{"compound": "monoclinic Ga2O3", "system": "H-Li pair (H_i–Li_Ga), on the Ga site with 4 O neighbours at a mean 1.84 Å, net spin 1 μB at charge 0 and 0 μB at charge -1", "method": "r2SCAN meta-GGA", "remark": "such barriers missed their lab check, and real ones can be far lower", "classical barrier for electron capture at charge state 0 (configuration-coordinate diagram) [eV]": 0.26}
{"compound": "monoclinic ZrO2", "system": "substitutional Fe on the Zr site (Fe_Zr), net spin 5 μB at charge -1 and 4 μB at charge -2", "method": "r2SCAN meta-GGA", "remark": "from an extrapolated curve; such barriers missed their lab check, and real ones can be far lower", "classical barrier for electron capture at charge state -1 (configuration-coordinate diagram) [eV]": 0.04}
{"compound": "3C-SiC", "space_group": "F-43m, cubic", "system": "Si self-interstitial (Si_i), net spin 0 μB at charge +4 and 1 μB at charge +3", "method": "HISS", "remark": "from an extrapolated curve; such barriers missed their lab check, and real ones can be far lower", "classical barrier for electron capture at charge state +4 (configuration-coordinate diagram) [eV]": 0.97}
{"compound": "wurtzite AlN", "space_group": "P63mc, hexagonal", "system": "substitutional C on the Al site (C_Al), net spin 1 μB at charge +2 and 0 μB at charge +1", "method": "r2SCAN meta-GGA", "remark": "one vibration describes it poorly; one charge would lose its carrier to a band; such barriers missed their lab check, and real ones can be far lower", "classical barrier to hole trapping by the defect in charge state +1, from configuration-coordinate curves [eV]": 0.65}
{"compound": "wurtzite GaN", "space_group": "P63mc, hexagonal", "system": "vacancy-Ca pair (V_Ga–Ca_Ga), net spin 1 μB at charge -1 and 2 μB at charge -2, in a metastable form at charge -2", "method": "DD-r2SCAN", "remark": "one charge is never the lowest (negative U); the pair isn't bound at some charges; such barriers missed their lab check, and real ones can be far lower", "classical barrier for electron capture at charge state -1 (configuration-coordinate diagram) [eV]": 0.10}
{"compound": "HfZrO4", "space_group": "Pc, monoclinic", "system": "substitutional Sb on the Hf site (Sb_Hf), net spin 1 μB at charge -4 and 0 μB at charge -5", "method": "HSE06 hybrid DFT", "remark": "one charge is never the lowest (negative U); the same atoms are lower as another defect; an unsure charge correction; such barriers missed their lab check, and real ones can be far lower", "classical barrier for electron capture at charge state -4 (configuration-coordinate diagram) [eV]": 0.04, "non-radiative electron-capture barrier by Marcus theory, starting from charge state -4 [eV]": 0.04}
{"compound": "cubic In2O3", "system": "H-N pair (H_i–N_O), net spin 0 μB at charge +2 and 1 μB at charge +1, in a metastable form at charge +2", "method": "HISS", "remark": "one charge is never the lowest (negative U); a lower electronic state was found; one vibration describes it poorly; such barriers missed their lab check, and real ones can be far lower", "classical barrier for electron capture at charge state +2 (configuration-coordinate diagram) [eV]": 0.49}
{"compound": "θ-Al2O3", "space_group": "C2/m", "system": "Hf on Al's site, on the Al site with 6 O neighbours at a mean 1.93 Å, net spin 0 μB at charge +1 and 1 μB at charge 0", "method": "HISS", "remark": "such barriers missed their lab check, and real ones can be far lower", "classical barrier for electron capture at charge state +1 (configuration-coordinate diagram) [eV]": 0.00, "non-radiative electron-capture barrier by Marcus theory, starting from charge state +1 [eV]": 0.00}
{"compound": "beta-Si3N4", "system": "C-B pair (C_N–B_Si), on the N site with 3 Si neighbours at a mean 1.73 Å, net spin 0 μB at charge +2 and 1 μB at charge +1", "method": "HISS", "remark": "such barriers missed their lab check, and real ones can be far lower", "classical barrier to hole trapping by the defect in charge state +1, from configuration-coordinate curves [eV]": 0.18, "non-radiative hole-capture barrier by Marcus theory, starting from charge state +1 [eV]": 0.19}
{"compound": "rutile (TiO2)", "system": "substitutional Fe on the Ti site (Fe_Ti), net spin 4 μB at charge 0 and 5 μB at charge -1", "method": "DD-r2SCAN", "remark": "depends on the cell's size; the host also self-traps holes; from an extrapolated curve; such barriers missed their lab check, and real ones can be far lower", "classical barrier to hole trapping by the defect in charge state -1, from configuration-coordinate curves [eV]": 0.03, "non-radiative hole-capture barrier by Marcus theory, starting from charge state -1 [eV]": 0.04}
{"compound": "baddeleyite-type HfO2", "system": "Si-C pair (Si_Hf–C_O), on the O site with 4 Hf neighbours at a mean 2.20 Å, net spin 0 μB at charge +2 and 1 μB at charge +1, in a metastable form at charge +2", "method": "r2SCAN meta-GGA", "remark": "it has rearranged away from the named sites; one charge is never the lowest (negative U); the host also self-traps holes; such barriers missed their lab check, and real ones can be far lower", "classical barrier to hole trapping by the defect in charge state +1, from configuration-coordinate curves [eV]": 0.05, "non-radiative hole-capture barrier by Marcus theory, starting from charge state +1 [eV]": 0.04}
{"compound": "diamond cubic Si", "space_group": "Fd-3m, cubic", "system": "Li-Au pair (Li_i–Au_Si), net spin 2 μB at charge 0 and 1 μB at charge -1", "method": "r2SCAN meta-GGA", "remark": "the spin is unsure; from an extrapolated curve; such barriers missed their lab check, and real ones can be far lower", "classical barrier to hole trapping by the defect in charge state -1, from configuration-coordinate curves [eV]": 0.84}
{"compound": "C", "space_group": "Fd-3m", "system": "Ti on C's site, net spin 1 μB at charge +1 and 0 μB at charge 0", "method": "HISS", "remark": "such barriers missed their lab check, and real ones can be far lower", "classical barrier to hole trapping by the defect in charge state 0, from configuration-coordinate curves [eV]": 0.00, "non-radiative hole-capture barrier by Marcus theory, starting from charge state 0 [eV]": 0.00}
{"compound": "zinc-blende GaAs", "system": "vacancy-Be pair (V_As–Be_Ga), net spin 1 μB at charge +1 and 0 μB at charge 0, in a metastable form at charge +1 and 0", "method": "DD-r2SCAN", "remark": "one charge is never the lowest (negative U); one vibration describes it poorly; such barriers missed their lab check, and real ones can be far lower", "classical barrier to hole trapping by the defect in charge state 0, from configuration-coordinate curves [eV]": 0.16}